First-principles data

compound  space group  functional  remark  enthalpy of formation [eV per atom]
orthorhombic Hf2CoNi3Si4 (hafnium cobalt nickel silicide)  C222  DFT-PBEsol  -  -0.8
cubic Cr2AgTe4 (chromium silver telluride)  Fd-3m  DFT-PBE  doubtful: it includes the strain energy of another functional's geometry  -0.2
monoclinic ordered CuCl0.25I0.75  Cm  DFT-PBEsol  -  -0.3
GaAlAsSb  R3m  MACE-MPA-0 (machine-learned potential)  -  -0.2
tetragonal ordered Sc0.25Ga0.5Al0.25N  P-42m  revTPSS  -  -0.9
hexagonal Ni6BSi2  P-62m  DFT (LDA)  -  -0.5
Pr3Co9Pb3Si2  P-62m  DFT-PBE  -  -0.1
tetragonal Ba2TiSnO6 (barium titanium tin oxide)  P4/mmm  SCAN  doubtful: it includes the strain energy of another functional's geometry  -3.0